DFT results

Formula; Case; Functional; Remark; Result
a free-standing (101) film of 6 cation layers cut from tetragonal (P42/nmc) HfO2; indexed on a 3.6 × 3.6 × 5.2 Å cell, bare, doped with 1 Ca for Hf and 1 O vacancy per 45 Å² cell, dopants in the outermost cation layer; PBEsol on r2SCAN+rVV10 geometries; "not checked against measurements; includes the doped film's leaving its phase"; "solution energy (taking up rock-salt CaO and giving off monoclinic HfO2) -2.277 eV per Ca; doping-induced shift of the dopant-side vacuum level relative to the far-side vacuum level 1.42 eV"
freestanding (100)-oriented film of rocksalt MgO (Fm-3m, 7 cation layers thick); 3×3 cell, bare, doped with 1 Ca for Mg per 79 Å² cell, dopants in the middle layers; LDA on r2SCAN+rVV10 geometries; not checked against measurements; "solution energy (taking up rock-salt CaO and giving off rock-salt MgO) 0.835 eV per Ca; magnitude of the dopant-induced change in the vacuum potential step across the slab 0.00 eV"